Calculated properties

We ran r2SCAN+rVV10 on the (010) surface plane of Zn4In2As3I5 (Pmm2) and found that its ionization potential is 5.49 eV.

When Tl2HgS4 (I-42d) is calculated with r2SCAN+rVV10, the atomic volume is 26.9 Å³ per atom.

When LiFe2CrV2O8 (Cm) is calculated with r2SCAN+U, the mass density is 4.57 g/cm3 and the formation energy with respect to competing phases is 28 meV per atom.

When AlSi8As (Pmn21) is calculated with DFT-HSE06, the electron complexity factor (HSE06) is 5.9, the me* (HSE06, lightest direction) is 0.29 m_0, the effective mass m* of electrons along the axis of largest mass from the HSE06 hybrid functional is 0.37 m_0, the min[E_CB2(k) − E_CB1(k)] for k near the CBM (HSE06) is 0.00 eV, the assured HSE06 conduction-band complexity factor is 2.7 and the assured electron density-of-states effective mass (HSE06) is 0.59 m_0.

We ran r2SCAN+rVV10 on tetraphosphorus triselenide (P21/m) and found that its heat of formation is -0.05 eV/atom.

We ran DFT-r2SCAN on Pd2BeSi (P21) and found that its calculated E_gap is 0.00 eV.

We ran DFT-r2SCAN on Ag2BeSnS4 (I-42m) and found that its calculated Eg (direct) is 0.79 eV.

When NbV2 (Fd-3m) is calculated with revTPSS, the heat of formation is -0.04 eV/atom.

We ran G0W0 with the Bethe-Salpeter equation (from r2SCAN) on GeNbCl5F3 (P-1) and found that its calculated G0W0+BSE optical gap is 1.77 eV, its G0W0-BSE energy of the first direct exciton is 1.83 eV and its Eb (lowest singlet exciton, G0W0 QP levels) is 2.60 eV.

When the (102) surface plane of Ru2Be3Ge (P4/mmm) is calculated with DFT-PBEsol, the E_surf is 1.92 J/m².

We ran r2SCAN+rVV10 on Zn3InNS3 (R3m) (temperature: 300, grain: 20) and found that its lattice thermal conductivity along the most conductive direction at 300 K (BTE, r2SCAN) is 32.30 W m⁻¹ K⁻¹, its Tr(κL)/3 of the isotopically pure material at 300 K (BTE, r2SCAN functional) is 30.62 W m⁻¹ K⁻¹, its fractional four-phonon contribution to the inverse lifetime of heat-carrying phonons at 300 K from Boltzmann transport theory at the r2SCAN level is 18.0 %, its thermal-conductivity-weighted median phonon mean free path at 300 K from r2SCAN BTE calculations is 309.3 nm, its κL along a at 300 K (BTE, r2SCAN) is 32.30 W m⁻¹ K⁻¹ and its κ_lat,b (300 K, BTE, r2SCAN) is 32.30 W m⁻¹ K⁻¹.

When Zr7B2N6 (P-3m1) is calculated with DFT-r2SCAN, the magnetic moment is 0.00 μB/atom.